Simulation summary

PBEsol ΔSCF on r2SCAN+rVV10 geometries gives a C atom (in C2H4; bonded to H and C, and to 3 Ta of the surface) of reacted GaEt3 (split into C2H5Ga (on Ta), C2H5 (on Ta), C2H4 (on Ta) and H (on Ta)) on bare Ta(110) slab (coverage 0.81 per nm²) (remark: not checked against measurements; other products may be lower) a core-level C 1s binding-energy shift (relative to C bonded to 2 H, C and Ga in gaseous GaEt3, after adding the adsorbate-free surface's work function) of -0.99 eV.

transition-state theory on HSE06-D3(BJ)//r2SCAN+rVV10 with a CCSD(T) cluster correction predicts that the reaction O-SiH2(NHtBu)* + NH2 → O-SiH(NHtBu)* + NH3 (hydrogen abstraction by a radical; following O-H* + SiH2(NHtBu)2 → O-SiH2(NHtBu)* + tBuNH2; the grafted Si is bonded to one O of the surface) on α-cristobalite SiO2(101) surface with 4.9 single silanol groups/nm² (1.63 nm² cell) (remark: not checked against measurements; depends by tenths of an eV on whether the radical is hydrogen-bonded; depends on whether the radical takes a hydrogen bond) has a log10 of the barrier-crossing rate in s⁻¹ per vacant site from the gas phase at 100 °C and 1 Torr of 1.2, a log10 of the barrier-crossing rate in s⁻¹ per vacant site from the gas phase at 200 °C and 1 Torr of 1.7, a log10 of the barrier-crossing rate in s⁻¹ per vacant site from the gas phase at 300 °C and 1 Torr of 2.1, a log10 of the barrier-crossing rate in s⁻¹ per vacant site from the gas phase at 400 °C and 1 Torr of 2.4, a lg(k/s⁻¹) for passage over the barrier from the adsorbed state at 100 °C of 5.5 and a lg(k/s⁻¹) for passage over the barrier from the adsorbed state at 200 °C of 7.1.

HISS gives interstitial O near the interface of amorphous Al2O3 on amorphous InGa3Zn2O8 (5.4 Å into the amorphous Al2O3 from interface 1, bonded to 1 Al + 1 O at charge 0, bonded to 3 Al at charge -2) (remark: one site in one model; a metastable level in HSE06; the same calculation in HSE06 missed its lab check) a defect level (0/-1) above E_V of a-InGa3Zn2O8 of 3.32 eV and a defect level (-1/-2) above E_V of a-InGa3Zn2O8 of 1.66 eV.

r2SCAN+rVV10 gives the etch step (*Ge)2(*GeH)Ge• + CH3Cl(g) → (*Ge)2(*GeH)GeCl + CH3(g) (the dangling bond taking Cl from CH3Cl) on H/Ge(100)-(2×1) with H-Ge-Ge-H dimers (1.28 nm² cell) a Ge-Cl distance at the transition state (a bond that the reaction forms) of 2.43 Å, a chlorine–carbon separation in the transition state for the bond that breaks of 2.14 Å and a lower bound for the imaginary wavenumber at the transition state of 329 cm^-1.

HSE06 predicts that Mo_Si in 4H-SiC (4H polytype, charge +1, spin 1/2, on the quasi-cubic site of Si, about Cs symmetry, nucleus: C with 3 Si at 1.88 to 1.91 Å and 1 Mo at 1.98 Å, 1.98 Å from the atom with the most spin, mean of 2 alike) has an A(¹³C) principal value (smallest in magnitude) of -9.43 MHz, a middle principal component of the carbon-13 HFC tensor (ordered by magnitude) of -14.6 MHz, a largest-magnitude principal value of the ¹³C hyperfine tensor of -16.7 MHz and a core polarisation term of the ¹³C isotropic HFCC of 1.13 MHz.

CCSD(T) with measured sublimation enthalpies predicts that the gas–solid reaction WO2Cl2(g) + 3 SiH4(g) -> W(s) + SiCl2(g) + 2 SiO(g) + 6 H2(g) has a ΔH_rxn(298 K) of 2.91 eV.

ωB97M-V/C-PCM//B3LYP-D4 predicts that H3O⁺-assisted hydrolysis of Sn(OH)3–OSn(OH)3 (a cluster mimicking SnO2) at the Sn–O bond in water (3 further explicit waters, etchant at 1 mol/L, hydrolysis) (remark: this method missed its lab check; includes the metal's uptake of water; the metal may hold too few waters; forms with a further bridge, which can be much lower, were left out) has a Gibbs energy change ΔG for forming the prereaction complex from the separated reactants at 25 °C of -99.4 kJ/mol and a transition-state Gibbs energy with respect to the separated reactants (Sn–O scission, 25 °C) of -44.7 kJ/mol.

r2SCAN predicts that Al on Ga's site next to Li on Ga's site in beta-Ga2O3 (C2/m) (charge -2, on the Ga site with 6 O at 1.94 to 2.07 Å, atom: O with 1 Ga at 1.79 Å, 1 Al at 1.80 Å and 1 Li at 2.03 Å, 1.8 Å from the defect) has a net Bader charge on O in the ground state of -1.44 e and a change in O Bader charge relative to the perfect crystal of -0.14 e.